Computed values

At the r²SCAN+rVV10 level, UHgTlCl<sub>6</sub> in P-31c shows a m<sub>e</sub>* (∥ ab) of 40 mₑ and an electron effective mass m<sub>e</sub>* along the c direction of 34 mₑ.